According to HSE06, an O vacancy with 2 N in place of 2 O beside it near the interface of amorphous SiO2 on amorphous InGaZnO4 (model 2) (0.5 Å into the amorphous InGaZnO4 from interface 2) (remark: one site in one model; the defect moves or rebonds away from this site; this method missed its lab check) has a 14N isotropic hyperfine interaction at the main spin-bearing atom, charge state +3 of 31.5 MHz.

According to HSE06, a single oxygen vacancy with an added NH unit near the amorphous Al2O3/amorphous InGaZnO4 heterointerface (0.4 Å into the a-Al2O3 from interface 2) (remark: one site in one model; the passivant doesn't stay bonded at the defect; this method missed its lab check) has a 14N isotropic hyperfine interaction at the main spin-bearing atom, charge state +4 of 19.9 MHz.

According to HSE06, a single oxygen vacancy with an added NH unit near the amorphous Al2O3/amorphous InGa3Zn2O8 heterointerface (0.3 Å into the a-InGa3Zn2O8 from interface 1) (remark: one site in one model; the passivant doesn't stay bonded at the defect; this method missed its lab check) has a 14N isotropic hyperfine interaction at the main spin-bearing atom, charge state +1 of 28.5 MHz.